First-principles data

According to r2SCAN+rVV10, tetragonal (P42/nmc) Hf0.5Zr0.5O2 with La on 12.5% of the cation sites and W on 6.25% of the cation sites (stress-free, one quasi-random Hf13Zr13La4W2O64 cell) (remark: the tetragonal cell is distorted, and is tetragonal only on average) has a d_mean(Hf), bond length of 2.103 Å.